{"compound": "RuWSiGe3", "space_group": "No. 8", "method": "LAK", "remark": "doubtful: it includes the strain energy of another functional's geometry", "enthalpy of formation [eV/atom]": 0.13}
{"compound": "Ti4GaPb intermetallic", "space_group": "No. 187", "method": "r²SCAN", "lowest zone-center optical phonon frequency (negative if imaginary) [1/cm]": 63.21}